Computed values

formula & symmetry & case & functional & remark & formation energy [eV] \\
\hline
ordered In$_{0.375}$Ga$_{0.625}$As & Fmm2 & Ga$_{\mathrm{In}}^{0}$ (site 2 of 2), supercell size: 32 atoms, reference: pure elements & LDA & doubtful: it includes the strain energy of another functional's geometry & -0.08 \\
NbRhCo$_{4}$ intermetallic & F$\bar{4}$3m & Nb$_{\mathrm{Co}}^{0}$, supercell size: 24 atoms, reference: pure elements & PET-OMat-S (machine-learned potential) & - & 0.75 \\
titanium platinum nickel germanide Ti$_{5}$Pt$_{3}$Ni$_{2}$Ge$_{5}$ & C2 & V$_{\mathrm{Ge}}^{0}$ (site 3 of 3), supercell size: 30 atoms, reference: pure elements & r2SCAN & - & 4.45 \\
FeCo$_{3}$Al$_{2}$ intermetallic & P4/mmm & V$_{\mathrm{Fe}}^{0}$, supercell size: 24 atoms, reference: pure elements & vdW-DF2 & doubtful: it includes the strain energy of another functional's geometry & 1.13 \\
ScPd$_{14}$Au intermetallic & P4/mmm & V$_{\mathrm{Pd}}^{0}$ (site 3 of 5), supercell size: 32 atoms, reference: pure elements & r2SCAN & - & 1.52 \\
ordered InP$_{0.25}$As$_{0.25}$Sb$_{0.5}$ & I$\bar{4}$2m & P$_{\mathrm{i}}^{0}$, supercell size: 32 atoms, reference: pure elements & r²SCAN+D3(BJ)-ATM & doubtful & 2.10 \\
Ge1 Rh1 Te3 & - & Ge$_{\mathrm{Te}}^{0}$ in a sheet, supercell size: 30 atoms, reference: pure elements & PBEsol & - & 0.71 \\
cesium tantalum bromide Cs$_{2}$TaBr$_{6}$ & Fm$\bar{3}$m & V$_{\mathrm{Ta}}^{0}$, supercell size: 36 atoms, reference: pure elements & LDA & doubtful: it includes the strain energy of another functional's geometry & 3.62 \\
zinc indium tin oxide ZnIn$_{2}$SnO$_{6}$ & R3 & In$_{\mathrm{i}}^{0}$, supercell size: 40 atoms, reference: pure elements & mBEEF & doubtful: it includes the strain energy of another functional's geometry & 5.70 \\
tin germanide SnGe$_{2}$ & Pmm2 & V$_{\mathrm{Ge}}^{0}$ (site 8 of 8), 24-atom simulation cell, Sn-rich chemical potentials & r2SCAN & - & 1.71 \\
NiMn2O4 & Imma & neutral O vacancy (next to 3 Mn and 1 Ni), 28-atom cell, from the pure elements & PBEsol & - & 3.85 \\
Mn$_{2}$RhGa intermetallic & F$\bar{4}$3m & V$_{\mathrm{Rh}}^{0}$, supercell size: 32 atoms, reference: pure elements & PBEsol & not the ground state; doubtful & -2.57 \\